DFT results

According to r2SCAN, interstitial Ar in GaAl3P4 [P-43m] (an ordered alloy) has a Bader charge of the Ar atom (defect charge +2) of -0.08 e and a Bader charge of the Ar atom (defect charge 0) of -0.24 e.

At the r2SCAN level, interstitial Ar in tetragonal PbTiO3 [P4mm] (remark: the guest may have taken a host atom's site) shows a Bader charge of the Ar atom (defect charge +4) of -0.02 e, a Bader charge of the Ar atom (defect charge +2) of -0.04 e and a Bader charge of the Ar atom (defect charge 0) of -0.04 e.